Simulation summary

Hg4Sn3PbS4 (P3m1) by PBEsol → bulk modulus 29 GPa
HfPt₂S₂Se₄ (#12) by HSE06+D3(BJ) → bulk modulus 49 GPa